[DFT-r2SCAN] In5SbAs4 (space group I4/mmm): formation enthalpy = -0.11 eV/atom